DFT results

trigonal V<sub>8</sub>Ga<sub>2</sub>C<sub>3</sub>N<sub>3</sub> (space group P-3m1) by r2SCAN => nearest neighbours (V–C) 1.98 Å, nearest neighbours (V–N) 2.01 Å, nearest neighbours (V–Ga) 2.70 Å
monoclinic Bi(TeO<sub>3</sub>)F (space group P2<sub>1</sub>/m) by r2SCAN => nearest neighbours (Te–O) 1.87 Å, nearest neighbours (Bi–F) 2.17 Å
monoclinic PuFeAl intermetallic (space group C2/m) by r2SCAN => nearest neighbours (Pu–Fe) 2.39 Å, nearest neighbours (Fe–Al) 2.52 Å
1T-TaTe2 (space group P-3m1) by r2SCAN+rVV10 => nearest neighbours (Ta–Te) 2.79 Å
RhIrSe6 (space group P-1) by r2SCAN => nearest neighbours (Se–Se) 2.41 Å, nearest neighbours (Rh–Se) 2.45 Å, nearest neighbours (Ir–Se) 2.48 Å
hexagonal Ti<sub>3</sub>Cu<sub>2</sub>In<sub>3</sub> intermetallic (space group P-62m) by r2SCAN => nearest neighbours (Ti–Cu) 2.66 Å, nearest neighbours (Cu–In) 2.77 Å
tetragonal La<sub>2</sub>Sc<sub>2</sub>Si<sub>2</sub>O (space group I4/mmm) by r2SCAN => nearest neighbours (Sc–O) 2.16 Å, nearest neighbours (La–O) 2.82 Å, nearest neighbours (Sc–Si) 2.91 Å
triclinic C<sub>5</sub>H<sub>6</sub>N<sub>2</sub>O<sub>4</sub> (space group P-1) by r2SCAN+rVV10 => nearest neighbours (H–O) 0.99 Å, nearest neighbours (H–N) 1.04 Å, nearest neighbours (C–H) 1.08 Å, nearest neighbours (C–O) 1.21 Å
triclinic RbHg<sub>2</sub>TiBr<sub>8</sub> (rubidium mercury titanium bromide) (space group P-1) by r2SCAN+U+rVV10 => nearest neighbours (Ti–Br) 2.50 Å, nearest neighbours (Hg–Br) 2.56 Å, nearest neighbours (Rb–Br) 3.35 Å
monoclinic Sc<sub>2</sub>Ti<sub>3</sub>Si<sub>4</sub> (scandium titanium silicide) (space group P2<sub>1</sub>/c) by r2SCAN => nearest neighbours (Si–Si) 2.42 Å, nearest neighbours (Ti–Si) 2.52 Å, nearest neighbours (Sc–Si) 2.72 Å
tetragonal EuFe<sub>2</sub>Si<sub>2</sub> (europium iron silicide) (space group I4/mmm) by r2SCAN => nearest neighbours (Fe–Si) 2.38 Å, nearest neighbours (Eu–Si) 3.07 Å
orthorhombic Fe<sub>5</sub>Co<sub>6</sub>Ge (iron cobalt germanide) (space group Immm) by r2SCAN => nearest neighbours (Fe–Co) 2.44 Å, nearest neighbours (Co–Ge) 2.48 Å
monoclinic BaCoPuO<sub>5</sub> (barium cobalt plutonium oxide) (space group C2/c) by r2SCAN+U => nearest neighbours (Co–O) 1.96 Å, nearest neighbours (Pu–O) 2.03 Å, nearest neighbours (Ba–O) 2.60 Å
orthorhombic HfRhAl<sub>2</sub> intermetallic (space group Cmcm) by r2SCAN => nearest neighbours (Rh–Al) 2.49 Å, nearest neighbours (Hf–Rh) 2.69 Å
monoclinic Li<sub>2</sub>CaUSe<sub>4</sub> (lithium calcium uranium selenide) (space group P2/m) by r2SCAN => nearest neighbours (Li–Se) 2.79 Å, nearest neighbours (U–Se) 2.79 Å, nearest neighbours (Ca–Se) 2.92 Å
C14 Laves phase LuOs<sub>2</sub> by r2SCAN => nearest neighbours (Os–Os) 2.53 Å, nearest neighbours (Lu–Os) 3.07 Å